Calculated properties

| formula | theory | remark | bond dissociation energy at 0 K [eV] |
|---|---|---|---|
| removal of one bromine atom from an isolated IrClBr2 molecule to leave IrClBr | r2SCAN-D4//ωB97X-D3(BJ) | not checked against measurements | 2.31 |